First-principles data

DFT-r2SCAN predicts that Sr2ZrTi2O8 in P1 has a volume of 12.6 Å³ per atom. DFT-r2SCAN predicts that NaMg2Zr2N in P-3m1 has a share of the equilibrium shape on its main form of face of 49 %, an elongation of the equilibrium shape of 1, a sphericity of the equilibrium shape of 0.82 and a formation energy of a 5 nm particle of -0.482 eV per atom.